Compound	System	Theory	Remark	Result
silicon substituting for hafnium near the interface of amorphous HfO₂ on amorphous SiO₂	at a depth of 0.3 Å in amorphous HfO₂ from interface 2, 7-fold coordinated by O	hybrid DFT (HSE06)	one site in one model; a metastable level; involves a charge at which the stack's own anions bond to each other; not converged with the cell's size; this method missed its lab check	(+2/+1) charge transition level above the VBM of amorphous HfO₂ 1.54 eV; trap level (+2/+1) below EC of a-HfO₂ 4.02 eV; (+2/+1) charge transition level above the VBM of amorphous SiO₂ 2.01 eV; trap level (+2/+1) below EC of a-SiO₂ 5.47 eV
attack of H₃PO₄(aq) that breaks the Si–N bond of Si(OH)₃-NH₂ (a cluster representing silicon nitride)	6 additional explicit H₂O, etchant at 1 mol L⁻¹, associative reaction path	LC-ωPBE-D3(BJ)/SMD//B3LYP-D4	this method missed its lab check; ωB97M-V's Si-N barriers are far below those from measured etch rates	activation free energy at 25 °C (largest rise from the reactants or any earlier minimum) 33.6 kJ mol⁻¹; log10 of the Eyring rate constant per bond (s⁻¹) at 25 °C and 1 M etchant 6.9